First-principles data

According to LDA (VWN), Ti2SiGe [Pmmm] has an electronic density of states near the Fermi level (within about 0.4 eV) of 0.642 states/eV per atom. At the r2SCAN+rVV10 level, CoRu [P4/mmm, tetragonal] (remark: doubtful) shows a total magnetic moment per atom of 0.71 μ_B/atom.